Y3LuCo4C4 (I-42m) was studied in PBEsol, where its N(E) within ~0.4 eV of E_F equals 0.671 states/eV per atom, its spin polarization near E_F equals -21.06 %, its G_Hill equals 64.25 GPa, its Young's modulus (Voigt–Reuss–Hill average) equals 169.0 GPa, its maximum phonon frequency at Γ (simulation cell) equals 877.0 1/cm and its highest spin moment of any atom equals 0.324 μB.
Within WC, VCu2 (Cmcm) is found to have a N(E) within ~0.4 eV of E_F of 0.912 states/eV per atom.
Within r²SCAN, cubic Ga1 Pd1 Sn1 (F-43m) is found to have a N(E) within ~0.4 eV of E_F of 0.344 states/eV per atom and a maximum phonon frequency at Γ (simulation cell) of 180.6 1/cm.
orthorhombic Cd1 Ti2 (Fmmm) was studied in AM05, where its N(E) within ~0.4 eV of E_F equals 0.785 states/eV per atom.